Within rev-vdW-DF2, the sublimation 1/2 Ga2(OtBu)6(s) → GaC12H27O3(g) (molecular crystal, space group P-1, 1 formula unit per primitive cell, hypothetical packing copied from the In analogue, an ordered model of a disordered crystal) (remark: this method missed its lab check on differences between like compounds) is found to have a vibrational zero-point energy of the vapour relative to the solid of -4.1 kJ/mol.

the sublimation 1/3 Ga3(NMe2)3H6(s) → GaC2H8N(g) (molecular crystal, space group P21/c, 4 formula units per primitive cell) was studied in rev-vdW-DF2 (remark: this method missed its lab check on differences between like compounds), where its vibrational zero-point energy of the vapour relative to the solid equals -6.7 kJ/mol.

Os3(CO)12 sublimation (molecular solid crystallizing in P21/c, primitive cell containing 4 formula units) was studied in rev-vdW-DF2 (remark: this method missed its lab check on differences between like compounds), where its vibrational zero-point energy of the vapour relative to the solid equals -5.8 kJ/mol.

the sublimation 2 Sn(Me)3(OH)(s) → Sn2C6H20O2(g) (chain structure, space group P21, an ordered model of a disordered crystal) was studied in rev-vdW-DF2 (remark: this method missed its lab check on differences between like compounds), where its vibrational zero-point energy of the vapour relative to the solid equals -9.9 kJ/mol.

the sublimation reaction 1/2 W2(O2CCF3)4(s) = WC4F6O4(g) (molecules joined by long bonds, space group P-1, 1 formula unit per primitive cell, hypothetical packing copied from the Mo analogue) was studied in rev-vdW-DF2 (remark: this method missed its lab check on differences between like compounds), where its vibrational zero-point energy of the vapour relative to the solid equals -8.1 kJ/mol.

Within rev-vdW-DF2, the sublimation CrO2F2(s) → CrO2F2(g) (layered structure, space group P21/c, 4 formula units per primitive cell) (remark: this method missed its lab check on differences between like compounds; the volume may be wrong, to judge by measurements; the crystal's bond lengths may be wrong, to judge by measurements) is found to have a vibrational zero-point energy of the vapour relative to the solid of -2.7 kJ/mol.

solid C8H18Ge2 (SMILES [CH3][Ge]([CH3])([CH3])[C]#[C][Ge]([CH3])([CH3])[CH3]) (molecular crystal, space group P21/c, 2 formula units per primitive cell, hypothetical packing copied from the Si analogue) was studied in rev-vdW-DF2 (remark: this method missed its lab check on differences between like compounds), where its vibrational zero-point energy of the vapour relative to the solid equals -5.1 kJ/mol.

solid Ta(C9H20N3)(NMe2)4 (C9H20N3 has SMILES CCN=C([N-]C(C)(C)C)N(C)C) (molecular crystal, space group P21/c, 4 formula units per primitive cell) was studied in rev-vdW-DF2 (remark: this method missed its lab check on differences between like compounds), where its vibrational zero-point energy of the vapour relative to the solid equals -1.1 kJ/mol.

Within rev-vdW-DF2, solid Bi(OtBu)3 (molecular crystal, space group P63, 6 formula units per primitive cell) (remark: this method missed its lab check on differences between like compounds) is found to have a vibrational zero-point energy of the vapour relative to the solid of -4.1 kJ/mol.

solid In(iPr-amd)3 (molecular crystal, space group R3, 1 formula unit per primitive cell, an ordered model of a disordered crystal) was studied in rev-vdW-DF2 (remark: this method missed its lab check on differences between like compounds), where its vibrational zero-point energy of the vapour relative to the solid equals -2.5 kJ/mol.

solid Rh(acac)3 (molecular crystal, space group P21/c, 4 formula units per primitive cell, hypothetical packing copied from the Cr analogue) was studied in rev-vdW-DF2 (remark: this method missed its lab check on differences between like compounds), where its vibrational zero-point energy of the vapour relative to the solid equals -6.8 kJ/mol.

solid In(hfac)(Me)2 (molecular crystal, sp. gr. I41/a, Z_prim = 8, one ordered configuration of the disordered crystal) was studied in rev-vdW-DF2 (remark: this method missed its lab check on differences between like compounds; the volume may be wrong, to judge by measurements; a free molecule has an imaginary mode), where its vibrational zero-point energy of the vapour relative to the solid equals -4.1 kJ/mol.

solid Ti(C15H28N3)(NMe2)3 (C15H28N3 has SMILES CN(C)C(=NC1CCCCC1)[N-]C1CCCCC1) (molecular solid crystallizing in P21/c, primitive cell containing 4 formula units) was studied in rev-vdW-DF2 (remark: this method missed its lab check on differences between like compounds), where its vibrational zero-point energy of the vapour relative to the solid equals -3.8 kJ/mol.

solid Ga(PMe3)ClH2 (crystal type: molecular, space group: P21, formula units per primitive cell: 2) was studied in rev-vdW-DF2 (remark: this method missed its lab check on differences between like compounds), where its vibrational zero-point energy of the vapour relative to the solid equals -3.4 kJ/mol.

the sublimation 1/2 Ga2(C7H13N2)2(Me)4(s) → GaC9H19N2(g) (C7H13N2 has SMILES CC(C)[N-]C1=NCCC1) (P21/c molecular solid, 2 f.u. in each primitive cell, hypothetical packing borrowed from the analogous aluminum compound) was studied in rev-vdW-DF2 (remark: this method missed its lab check on differences between like compounds), where its vibrational zero-point energy of the vapour relative to the solid equals -8.4 kJ/mol.

the sublimation Ti2(OiPr)6Cl2(s) → Ti2(OiPr)6Cl2(g) (crystal type: molecular, space group: P43212, formula units per primitive cell: 4) was studied in rev-vdW-DF2 (remark: this method missed its lab check on differences between like compounds), where its vibrational zero-point energy of the vapour relative to the solid equals -1.8 kJ/mol.